{"formula": "titanium gallium germanide (Ti2GaGe3)", "sg": "Amm2", "case": "(110)-oriented surface, film thickness 7.7 Å", "xc": "PBEsol", "DOS within ~0.2 eV of EF [states/eV per atom]": 0.561}